HCO/Rh(211) with 1.7 EtCp nm⁻² preadsorbed, 1.78 nm² of surface per periodic cell; optB88-vdW//rev-vdW-DF2 (remark: the same calculation in rev-vdW-DF2 missed its lab check on clean surfaces); energy of formation from CH4(g), H2O(g) and H2(g): 0.91 eV
interstitial O near the interface of amorphous Al2O3 on amorphous In3GaZn2O8, 1.3 Å into the amorphous Al2O3 from interface 1, bonded to 2 O at charge +2, bonded to 3 Al at charge -2, Fermi level at the VBM of amorphous In3GaZn2O8, against O2 molecules; r²SCAN (remark: one site in one model; includes a wider rearrangement of the stack; not converged with the cell's size; not checked against measurements); defect formation energy E_f for q = 0: 1.38 eV
chlorine interstitial in a-InGaZnO4, where the charge -1 state is a chloride ion with Cl bound to one Zn at 2.42 Å and another at 2.45 Å, Fermi energy at the conduction band edge, relative to half a Cl2 molecule; HISS (remark: a learned potential made the glass; not checked against measurements; one site in one model; includes a lasting rearrangement of the glass); E^f (q = -1): -1.53 eV
H_i near the a-La2O3/a-HfO2 interface, depth of 1.2 Å in amorphous La2O3 from interface 1, 1 O neighbor(s) in charge state +1, 3 La neighbor(s) in charge state -1, EF = E_VBM of a-La2O3, referenced to molecular H2; r²SCAN (remark: one site in one model; includes a wider rearrangement of the stack; not checked against measurements); defect formation energy E_f for q = +1: -2.37 eV
As-for-Si substitution in the near-interface region of SiO2 on polar-oriented 4H-SiC, 2.5 Å into the amorphous SiO2 from interface 2, the C face, (000-1), of 4H-SiC against SiO2, at a site bonded to 1 C + 3 O, Fermi level at the VBM of 4H-SiC, against grey As and Si; r²SCAN (remark: one site in one model; not checked against measurements); defect formation energy E_f for q = 0: 5.45 eV; defect formation energy E_f for q = -1: 7.33 eV
Hf(CH3O)(MeCp)2(CH2) adsorbed on Hf/N-terminated HfN(100); optB88-vdW//rev-vdW-DF2 (remark: the same calculation in rev-vdW-DF2 missed its lab check); formation energy relative to Hf(s), CH4(g), H2O(g) and H2(g): 8.89 eV
SiHI2 on Si-precovered (13.4 nm⁻²) Ni-terminated δ-Ni2Si(100), b<a<c, 1.05 nm² of surface per periodic cell; optB88-vdW//rev-vdW-DF2 (remark: the same calculation in rev-vdW-DF2 missed its lab check on clean surfaces; the surface itself rearranges); energy of formation from HI(g), SiH4(g) and H2(g): -2.79 eV
N atom adsorbed on Mo(110) at a N(CH3)2 precoverage of 4.5 nm⁻², 1.12 nm² of surface per periodic cell; rev-vdW-DF2 (remark: this method missed its lab check on clean surfaces); formation energy ΔEf with respect to gaseous NH3 and H2: -0.93 eV; E_ads − E_ads(clean surface), positive if weaker: 0.01 eV
one incorporated water molecule, molecular or as an OH pair, in amorphous In-Zn-O with atomic ratio In:Zn = 2:1, at a site beside a void where it rests at charge 0 as two hydroxyls, with O bonded to In at 2.26 Å, In at 2.27 Å, In at 2.31 Å, and O bonded to Zn at 1.99 Å, In at 2.18 Å, Zn at 2.25 Å, Fermi level at the conduction band minimum, against water vapour; HSE06 (remark: a learned potential made the glass; not checked against measurements, and a related check on crystals missed; without dispersion; one site in one model); E^f (q = 0): -1.61 eV
an O vacancy near the interface of HfO2/SiO2 on Si(110), 0.1 Å into the amorphous HfO2 from interface 2, the first interface of SiO2 with HfO2, at a site bonded to 2 Hf + 1 Si, Fermi level at the VBM of Si, against O2 molecules; HISS (remark: one site in one model; a nearby site is lower; a lower state of another sort isn't counted; a lower structure may be missing; not checked against measurements); defect formation energy E_f for q = +2: 5.07 eV
H interstitial near the amorphous SiO2/monolayer MoS2 interface, 7.7 Å into the amorphous SiO2 from interface 2, bonded to 1 O at charge +1, bonded to 1 Si at charge -1, Fermi level at the VBM of monolayer MoS2, against H2 molecules; HISS (remark: one site in one model; not checked against measurements); defect formation energy E_f for q = +1: -0.53 eV; defect formation energy E_f for q = 0: 2.30 eV; defect formation energy E_f for q = -1: 3.87 eV
Ir(CH3C(O)CHC(CH2)O)(acac)2 adsorbed on Ir(100), acac: acetylacetonate; optB88-vdW//rev-vdW-DF2 (remark: the same calculation in rev-vdW-DF2 missed its lab check); formation energy relative to Ir(s), CH4(g), H2O(g) and H2(g): 12.64 eV